Simulation summary

Q: What does HISS give for interstitially incorporated C close to where the SiO2 film meets the 4H-SiC(11-20) substrate (a-SiO2, distance to interface 1 = 4.7 Å, q = +2: bonds to 2 O + 1 Si, q = -2: bonds to 1 O + 2 Si) (remark: one site in one model; shallow levels aren't counted; includes a wider rearrangement of the stack)?
A: The trap charge state in equilibrium with E_F at E_v of 4H-SiC is 2 e and the q(E_F = E_C), 4H-SiC is -1 e.